We ran optB88-vdW on Al_Si (next to 10 Mo) in Ge4 Mo9 Si2 W1 (P1, No. 1) (1 of 4 replaced) (remark: doubtful: it includes the strain energy of another functional's geometry) and found that its substitution energy E_sub is 0.05 eV. When the (100) surface of FePdNi4 (C2/m) (3.8 Å film) is calculated with DFT (PBEsol), the mean nearest-neighbour (NN) spacing is 2.374 Å, the slab thickness between the outermost nuclei is 2.326 Å and the minimum interatomic distance is 2.326 Å. When neutral V_As (site 4 of 5) in Al2 As5 B4 P1 (Cm, No. 8) (36-site supercell, all Δμ = 0 relative to the elemental phases) is calculated with DFT (r2SCAN), the formation energy is 2.58 eV. We ran r2SCAN+SOC on LaHfGe3 (P63/mmc) (remark: doubtful: it includes the strain energy of another functional's geometry) and found that its enthalpy of formation is -0.76 eV/atom. We ran hybrid DFT (HSE06) on Br_S in S1 Se3 Te1 Zn5 (R3m, No. 160) (1 of 4 replaced) and found that its computed widest band gap in the vicinity of the Fermi level is 1.262 eV and its computed ε(lowest unoccupied) − ε(highest occupied) is 0.000 eV. We ran DFT (PBEsol) on Mo1 Rh1 Zr2 (Fm-3m, No. 225) (remark: without LO-TO splitting) and found that its highest optical phonon frequency at Γ is 210 cm-1. We ran HISS on the Br2 Cl1 Cs3(10-10) surface (P-3m1, No. 164) (17.4-Å-thick slab) and found that its VBM depth below vacuum is 5.87 eV. When Zn substituting for Al in CrCuAl (P4/nmm) (1 in 8) is calculated with WC (remark: doubtful: it includes the strain energy of another functional's geometry), the substitution energy E_sub is 0.54 eV. We ran DFT (PBEsol) on Al4 As2 Ga1 N3 (P1, No. 1) and found that its enthalpy of formation is -0.70 eV/atom. When the (110) surface of half-Heusler HfRhAs (F-43m) (10.6 Å film) is calculated with DFT (r2SCAN), the work function is 3.92 eV. We ran r2SCAN+SOC on As substituting for In in L12 Pt3In (Pm-3m) (1 in 8) and found that its substitution energy E_sub is 1.56 eV. When F1 H3 K2 Mg1 (Immm, No. 71) is calculated with DFT (PBEsol) (remark: without LO-TO splitting), the highest optical phonon frequency at Γ is 1223 cm-1. We ran r2SCAN+D3(BJ) on SbAsSSe2 (Cm) and found that its enthalpy of formation is -0.21 eV/atom. When a (100) film of Cr5Mn (about 13 Å thick ({100} on the underlying cubic axes), with Ti for the outermost Cr) is calculated with DFT (r2SCAN) (remark: doubtful), the net magnetic moment μ is 0.08 μ_B/atom. We ran AM05 on neutral V_Ni in Al2 Ni2 Zn1 (P-3m1, No. 164) (30-site supercell, all Δμ = 0 relative to the elemental phases) (remark: doubtful: it includes the strain energy of another functional's geometry) and found that its formation energy is 1.76 eV. We ran DFT (PBEsol) on Al2 Bi1 La1 O6 (Imm2, No. 44) and found that its bulk modulus B is 183 GPa.